1. SnGe5Se3Te3 (Cm): DFT-PBEsol onset of strong absorption (10 per μm) 0.820 eV, reflectance at 589 nm 72.03 %, refractive index at 589 nm 4.329, extinction coefficient at 589 nm 5.788, refractive index at 193 nm 1.206, extinction coefficient at 193 nm 2.164
2. Co4FeMn3 (Pmm2): DFT-PBEsol density of states within about 0.4 eV of the Fermi level 1.358 states/eV per atom, spin polarisation near the Fermi level 11.63 %, shear modulus (Hill average) 156.8 GPa, Young's modulus (Hill average) 390.7 GPa, highest zone-centre vibration of the computed cell 324.0 cm⁻¹, largest spin moment on one atom 1.439 μB
3. Si4CGe3 (Pmm2), Bi_Si (site 8 of 8), doped with 12.5% bismuth: DFT-HSE06 density of states within about 0.4 eV of the Fermi level 0.170 states/eV per atom
4. AlMn2O6 (P-31m), (10-10) facet, 12.2-Å-thick slab: MACE-MPA-0 (machine-learned potential) surface energy 1.75 J/m2
5. HgLiFrSe2 (I-4m2): DFT-PBEsol mean electron effective mass 0.11 m_e
6. GaIn2Mg6 (P-62m), (10-10) facet, 6.9-Å-thick slab: r2SCAN+SOC (remark: doubtful: the k-mesh, or the interpolation on it, may be too coarse) density of states within about 0.2 eV of the Fermi level 0.207 states/eV per atom
7. Ag2TeS2Se (Cc), Bi_Te, on 1 of 8 sublattice sites: DFT-r2SCAN calculated widest gap near the Fermi level 1.337 eV, calculated gap between filled and empty levels 0.000 eV
8. Al2GaZr (P4/mmm), Sc_Zr, on 1 of 8 sublattice sites: DFT-HSE06 (remark: doubtful: it includes the strain energy of another functional's geometry) substitution energy -0.08 eV
9. orthorhombic perovskite lanthanum yttrium oxide, Lu_La, doped with 25% lutetium: vdW-DF-cx calculated widest gap near the Fermi level 4.383 eV, calculated gap between filled and empty levels 4.383 eV
10. AuNiTe4 (P2/m), Vac_Te^{×} (4-fold site), 24-atom supercell: DFT-r2SCAN density of states within about 0.4 eV of the Fermi level 0.486 states/eV per atom
11. ordered Ba0.25Sr0.75O2 (Immm): r2SCAN+D3(BJ) hole mass (harmonic mean over directions) 2.541 m_e
12. InCu2Ni (P4/mmm), Ni_Cu^{×}, 32-atom supercell, referenced to the pure elements: DFT-HSE06 (remark: doubtful: it includes the strain energy of another functional's geometry) formation energy -0.06 eV
13. Pd3CoFe2 (P4/mmm), (110) facet, 3.7-Å-thick slab: HSE12s work function 4.59 eV
14. Zn2PdHf (F-43m): DFT (LDA) (remark: doubtful: it includes the strain energy of another functional's geometry) formation energy -0.43 eV/atom
15. SnIn2SrO6 (R-3): DFT-r2SCAN volume 15.6 Å³/atom
16. ZnHg3Se2Te2 (R3m), (11-20) facet, 11.0-Å-thick slab: DFT-PBEsol ionization energy 5.08 eV
17. TiCuCsSe3 (P21/m): DFT-r2SCAN (remark: doubtful: the gap is so narrow that the bands may be inverted) hole mass (harmonic mean over directions) 0.664 m_e
18. Nb2C (P-3m1): optB88-vdW (remark: doubtful) mean Fermi velocity 2.699 10⁵ m/s
19. Al3In2Sc3N8 (P2/m), Si_Al (site 1 of 2), on 1 of 6 sublattice sites: PET-OMat-S (machine-learned potential) substitution energy 1.75 eV
20. ScGaAl, (001) film, about 8 Å thick (on the ordered crystal's own axes): DFT-r2SCAN work function 3.29 eV
21. SnZnSc (Pnma): DFT-PBEsol volume 19.6 Å³/atom
22. Ag4TiSe4 (I-42m), Hf substituting for Ti, 1 in 4: DFT-r2SCAN calculated widest gap near the Fermi level 1.295 eV, calculated gap between filled and empty levels 1.295 eV
23. La2Pt3Al4Sn (P-4m2): rev-vdW-DF2 density of states within about 0.4 eV of the Fermi level 0.583 states/eV per atom
24. A15 PtV3 (Pm-3n), W_V, on 1 of 24 sublattice sites: DFT-HSE06 substitution energy 0.81 eV
25. Rh7Sc3P4 (C2/m), Vac_P^{×} (5-fold site), 28-atom supercell: DFT-PBEsol density of states within about 0.4 eV of the Fermi level 0.500 states/eV per atom
26. Rh6Ca2B (Fm-3m), (111) facet, 9.3-Å-thick slab: DFT (LDA) work function 4.25 eV
27. epsilon-indium monoselenide (P-6m2), Y_In (site 2 of 2), on 1 of 16 sublattice sites: DFT (LDA) substitution energy -1.26 eV
28. TiZrHf2Se8 (P2): HSE06+D3 calculated smallest direct gap 0.922 eV
29. kesterite-type copper zinc germanium sulfide, Re_Cu (site 1 of 2), on 1 of 10 sublattice sites: DFT-PBEsol substitution energy 3.52 eV
30. AlSnO3 (P-31m), Zn substituting for Al, 1 in 6: DD-r2SCANH calculated widest gap near the Fermi level 3.317 eV, calculated gap between filled and empty levels 0.000 eV, net spin moment of the cell 1 μB, largest spin moment on one atom 0.108 μB
31. Ni3FeB2 (Fmm2): optB86b-vdW (remark: doubtful: it includes the strain energy of another functional's geometry) formation energy -0.26 eV/atom
32. Co4CaP2 (P42/mnm), Zr_Ca, on 1 of 4 sublattice sites: DFT-HSE06 (remark: doubtful: the cell isn't fully relaxed) substitution energy -1.02 eV